Relaxed structures from a DFT study of In on Ga's site next to interstitial F in GaN (P63mc)

They can include metastable forms, forms that only their symmetry keeps from distorting, and reference structures, such as a clean host or a free molecule. Many lattices were held, and may come from another functional. Learned potentials proposed many of the starting structures, and made any amorphous part.

A supercell with the defect (1 F, 77 Ga, 1 In and 78 N atoms, net moment 1 μB), relaxed in HSE06:
157
Lattice="11.1438 -2.7574 5.1846 -1.592 -8.2721 10.3692 6.3679 -5.5148 -10.3692" pbc="T T T"
N 7.963 -6.437 -8.413
Ga 6.373 -7.356 -7.788
N 9.557 -7.353 -5.821
N 12.735 -7.356 -5.819
N 6.378 -7.339 -5.834
N 4.778 -4.624 -5.81
Ga 6.519 -9.152 -5.199
Ga 4.782 -6.453 -5.16
Ga 7.971 -6.423 -5.183
Ga 11.146 -6.434 -5.183
N 6.467 -9.126 -3.28
N 9.573 -9.187 -3.226
N 12.746 -9.199 -3.222
N 15.918 -9.204 -3.227
N 4.77 -6.43 -3.21
N 7.968 -6.418 -3.231
N 11.144 -6.44 -3.23
N 3.193 -3.691 -3.225
N 6.372 -3.671 -3.227
In 4.7 -10.116 -2.665
Ga 7.983 -10.114 -2.594
Ga 11.149 -10.11 -2.587
Ga 14.333 -10.123 -2.595
Ga 9.55 -7.35 -2.592
Ga 12.734 -7.354 -2.595
Ga 15.912 -7.369 -2.578
Ga 6.381 -7.328 -2.583
Ga 4.789 -4.589 -2.582
Ga 7.963 -4.589 -2.59
N 6.344 -12.879 -0.625
N 7.938 -10.108 -0.638
N 11.118 -10.092 -0.629
N 14.307 -10.09 -0.636
N 6.357 -7.356 -0.631
N 3.178 -7.319 -0.581
N 9.538 -7.347 -0.637
N 12.727 -7.332 -0.642
N 4.785 -4.591 -0.631
N 7.948 -4.608 -0.64
N 11.146 -4.607 -0.638
N 3.188 -1.845 -0.634
N 4.749 -10.11 -0.528
Ga 4.755 -11.964 0.021
Ga 7.909 -11.946 0.005
Ga 10.999 -11.934 0
Ga 6.352 -9.187 0.022
Ga 9.522 -9.177 0.004
Ga 12.69 -9.132 0.009
Ga 14.341 -6.454 0.009
Ga 4.782 -6.421 0.026
Ga 7.947 -6.435 0.006
Ga 11.127 -6.429 0.002
Ga 3.192 -3.677 0.002
Ga 6.375 -3.664 0.004
Ga 9.542 -3.698 -0.01
Ga 1.595 -0.927 0.004
Ga 13.882 -11.745 0.154
N 9.531 -3.705 1.946
N 9.548 -14.705 1.957
N 4.759 -11.964 1.974
N 7.927 -11.946 1.956
N 11.067 -11.936 1.953
N 3.169 -9.188 1.978
N 6.358 -9.189 1.972
N 9.529 -9.185 1.957
N 12.689 -9.129 1.955
N 1.589 -6.432 1.962
N 4.779 -6.431 1.974
N 7.946 -6.441 1.959
N 11.123 -6.422 1.954
N 3.2 -3.676 1.951
N 6.373 -3.672 1.958
N 14.088 -11.744 2.051
Ga 6.35 -12.874 2.598
Ga 9.506 -12.87 2.599
Ga 12.638 -12.855 2.643
Ga 4.764 -10.117 2.592
Ga 7.943 -10.112 2.595
Ga 11.123 -10.099 2.589
Ga 3.182 -7.352 2.602
Ga 6.363 -7.357 2.608
Ga 9.54 -7.349 2.593
Ga 12.717 -7.313 2.595
Ga 1.613 -4.595 2.583
Ga 4.787 -4.591 2.596
Ga 7.952 -4.608 2.597
Ga 11.138 -4.587 2.584
Ga 3.186 -1.843 2.593
Ga 6.37 -1.834 2.592
Ga 14.276 -9.985 2.673
N 14.314 -15.632 4.545
N 6.365 -12.868 4.548
N 9.541 -12.871 4.548
N 1.62 -10.151 4.549
N 4.781 -10.122 4.548
N 7.954 -10.118 4.543
N 11.15 -10.116 4.539
N 9.556 -7.357 4.549
N 12.742 -7.346 4.542
N 1.692 -4.612 4.53
N 4.811 -4.596 4.546
N 11.144 -4.586 4.537
N 12.714 -12.872 4.581
N 3.205 -7.366 4.551
N 6.376 -7.357 4.561
N 7.968 -4.607 4.555
Ga 12.732 -14.713 5.194
Ga 4.774 -11.955 5.188
Ga 7.953 -11.953 5.184
Ga 11.126 -11.95 5.196
Ga 14.301 -11.932 5.215
Ga 3.194 -9.203 5.185
Ga 6.366 -9.198 5.185
Ga 9.551 -9.209 5.16
Ga 12.72 -9.175 5.204
Ga 1.611 -6.452 5.177
Ga 4.781 -6.433 5.18
Ga 7.965 -6.442 5.19
Ga 11.156 -6.421 5.157
Ga 3.239 -3.674 5.191
Ga 6.386 -3.677 5.19
Ga 9.554 -3.68 5.184
N 12.737 -14.72 7.146
N 7.961 -11.96 7.129
N 11.142 -11.969 7.138
N 3.192 -9.196 7.141
N 6.371 -9.189 7.138
N 9.561 -9.23 7.098
N 1.59 -6.437 7.134
N 4.764 -6.424 7.126
N 11.181 -6.42 7.095
N 7.974 -6.455 7.165
Ga 9.6 -7.381 7.672
Ga 9.549 -12.874 7.778
Ga 12.733 -12.882 7.784
Ga 1.613 -10.131 7.784
Ga 4.785 -10.106 7.788
Ga 7.962 -10.124 7.758
Ga 11.154 -10.134 7.77
Ga 0.035 -7.416 7.794
Ga 3.177 -7.357 7.766
Ga 6.342 -7.35 7.765
N 10.081 -7.595 9.511
N 7.96 -10.164 9.692
N 11.228 -10.214 9.708
N 4.786 -10.099 9.74
N 3.101 -7.362 9.718
N 6.178 -7.316 9.693
Ga 9.624 -9.346 10.34
Ga 11.176 -12.011 10.375
Ga 3.184 -9.195 10.371
Ga 6.401 -9.16 10.368
F 8.319 -7.883 10.776
N 11.171 -12.002 12.326
N 9.6 -9.392 12.296
N 6.366 -9.174 12.334
Ga 7.952 -10.146 12.951
